Simulation summary

We ran DFT (PBE) on the (101) surface of CuO in P42/mmc (10.2 Å film) and found that its mean nearest-neighbour (NN) spacing is 1.899 Å, its slab thickness d between the centres of the outermost atoms is 8.766 Å and its smallest interatomic separation is 1.846 Å.

When an atomically thin sheet of orthorhombic MoSeTe in Pmn2_1 (1-layer) is calculated with DFT (LDA) (remark: doubtful: the gap is so narrow that the bands may be crossed or inverted), the theoretical minimum direct energy gap is 0.273 eV.